DFT results

When rock-salt SrO (Fm-3m) (+1.6% biaxial strain in the (001) plane) is calculated with TASK, the calculated E_gap is 4.91 eV. In the lab, unstrained SrO (Fm-3m) shows a band gap of 5.7 eV. We ran Hartree-Fock on CdCa2O3 (#71) and found that its calculated E_gap is 11.64 eV. When SiF4 (#217) (2 GPa) is calculated with TASK, the calculated E_gap is 11.65 eV. We ran evGW@r2SCAN on β-ZrBaF6 and found that its calculated E_gap is 11.98 eV. We ran GW (G0W0@r2SCAN) on Mg2ZnTe3 (Cmc21) and found that its calculated E_gap is 3.61 eV. We ran HSE06 on infinite-layer CuCaO2 (+1% axial strain in the [100] direction) and found that its calculated E_gap is 0.00 eV. As measured, unstrained CuCaO2 (P4/mmm) has a band gap of 1.5 eV. When rock-salt YN (Fm-3m) (+3% uniaxial strain along [001]) is calculated with r²SCAN, the calculated E_gap is 0.54 eV. Experiment gives unstrained YN (Fm-3m) a band gap of 1.5 eV. When AgTeO3 (P21/m) is calculated with r²SCAN, the calculated E_gap is 1.72 eV. When Ga2In2S2TeSe (#6) is calculated with DD-RSH-CAM, the calculated E_gap is 1.72 eV. When Al2ZrZn3Ir6 (#71) is calculated with r²SCAN, the calculated E_gap is 0.00 eV. When Al2AuCuS4 (#82) is calculated with RS-DDH, the calculated E_gap is 2.58 eV. We ran HSE06 on PbHfGe2O8 (#10) and found that its calculated E_gap is 2.14 eV. When Ba2SeTe (#166) is calculated with HSE06, the calculated E_gap is 2.43 eV. When Cr4NbTa (#119) is calculated with HSE12s, the calculated E_gap is 0.00 eV. When ZnLa2O4 (#139) is calculated with r2SCAN+rVV10, the calculated E_gap is 1.03 eV. When Cu2B2S3Se (C2) is calculated with TASK, the calculated E_gap is 2.17 eV. When HfSe (I41md) is calculated with LAK (remark: doubtful: the gap is so narrow that the bands may be crossed or inverted), the calculated E_gap is 0.10 eV. When Li2MgZnAs2 (P-4m2) (2 + 2 superlattice) is calculated with GW (G0W0@HSE06), the calculated E_gap is 1.96 eV. We ran HSE06 on TiZnGa (P-6m2) and found that its calculated E_gap is 0.00 eV. We ran GGA-PBEsol on L12 Pt3Ag (Pm-3m) (+0.8% biaxial strain in the (001) plane) and found that its calculated E_gap is 0.00 eV. When LuBaF5 (#123) is calculated with HSE06, the calculated E_gap is 8.78 eV. We ran HSE06 on MoTi2WC4 (#160) and found that its calculated E_gap is 0.00 eV. When B4P3Sb (#38) is calculated with r²SCAN, the calculated E_gap is 0.57 eV. When Ba3STe2 (#164) is calculated with LDA, the calculated E_gap is 1.27 eV.